crystal	symmetry	system	method	remark	formation energy with the Fermi level at midgap [eV]
Ga₄Sb₃As	#121	substitutional Mn impurity at the Ga site, at the defect's most favorable μ limit	r²SCAN+rVV10 with HSE06 band edges	-	0.62
tellurium(VI) oxide (TeO₃)	#167	substitutional Nb impurity at the Te site, host decomposition products as atomic reservoirs	r²SCAN with HSE06 band edges	-	1.57
Ba2BiSbO6	C2/m	Bi on Ba's site, in the growth that favours it most	r²SCAN with HSE06 band edges	further charges may be stable	1.01
Ba5P2O2	Ima2	O vacancy, site 4a at 0 0 0.4, in the growth that favours it most	r²SCAN+rVV10 with HSE06 band edges	-	0.00
zirconium(IV) fluoride (ZrF₄)	#14	substitutional Hf impurity at the Zr site, at the defect's most favorable μ limit	r²SCAN with HSE06 band edges	-	-0.03
Mg₄Sb₂O₉	#165	substitutional W impurity at the Sb site, at the defect's most favorable μ limit	r²SCAN with HSE06 band edges	further charges may be stable	-0.53
Cd2BeO3	Cmc21	Li on Cd's site, in the growth that favours it most	r²SCAN with HSE06 band edges	-	1.05
Ba₂GaGeN	#11	substitutional K impurity at the Ba site, Wyckoff site 2e at 0.19, 0.25, 0.38, growth conditions giving the lowest defect formation energy	r²SCAN+rVV10 with HSE06 band edges	-	0.74
LiInMo3O8	P3m1	Mg on In's site, in the growth that favours it most	r²SCAN with HSE06 band edges	further charges may be stable	0.55
LiBa₂ReN₄	#11	substitutional Mn impurity at the Li site, at the defect's most favorable μ limit	r²SCAN with HSE06 band edges	further charges may be stable	-0.66
double perovskite Sr₂ScTaO₆	#14	substitutional W impurity at the Ta site, at the defect's most favorable μ limit	r²SCAN with HSE06 band edges	further charges may be stable	-1.40
Sr₂Hf₃O₈	#12	substitutional Nb impurity at the Hf site, Wyck. 4h, x/a = 0, y/b = 0.26, z/c = 0.5, allowed chemical potentials that minimize the defect's E_f	r²SCAN with HSE06 band edges	-	-0.82